Fe3Ag3Ga2 (Pmmm) by MACE-MPA-0 (machine-learned potential) => formation energy 0.14 eV per atom
WHfS2Se2 (Pm) by r²SCAN+D3(BJ) => formation energy -1.02 eV per atom
SnGeSbGaS5 (P3m1) by rVV10 => formation energy -0.46 eV per atom
Al3YLa2O9 (Cmmm) by DFT-PBE => formation energy -3.27 eV per atom
TiZr2HfSi4 (Pm) by DFT (r2SCAN) (remark: doubtful: it includes the strain energy of another functional's geometry) => formation energy -0.88 eV per atom
TaYN2F2 (P-4m2) by rev-vdW-DF2 (remark: doubtful: it includes the strain energy of another functional's geometry) => formation energy -2.39 eV per atom
In2O3 (Pbcn) by SevenNet-l3i5+D3(BJ) (machine-learned potential) => formation energy -1.63 eV per atom [observed: In2O3 (Ia-3): formation enthalpy -221.3 kcal/mol (298 K)]
BiFeSr2O6 (Fm-3m) by DFT (LDA) (remark: not the ground state; doubtful: it includes the strain energy of another functional's geometry) => formation energy -2.32 eV per atom
YSc2InN4 (C2/m) by PET-MAD-S 1.6 (machine-learned potential) => formation energy -1.57 eV per atom
SnPbSe2 (P4/mmm) by DFT-PBE => formation energy -0.51 eV per atom
AlCu2Ir (R3m) by DFT (LDA) (remark: doubtful: it includes the strain energy of another functional's geometry) => formation energy -0.22 eV per atom
Ta5Ge3 (I4/mcm) by PET-OMAD-S (machine-learned potential) => formation energy -0.43 eV per atom
Ag4Pt (Im-3m) by revTPSS (remark: doubtful: it includes the strain energy of another functional's geometry) => formation energy 0.61 eV per atom
NbTaC2 (Ama2) by DFT (r2SCAN) (remark: doubtful: it includes the strain energy of another functional's geometry) => formation energy -0.27 eV per atom
TmMn5Ga7 (Imm2) by DFT-PBE => formation energy -0.23 eV per atom
YLu (R-3m) by SCAN (remark: doubtful: it includes the strain energy of another functional's geometry) => formation energy 0.07 eV per atom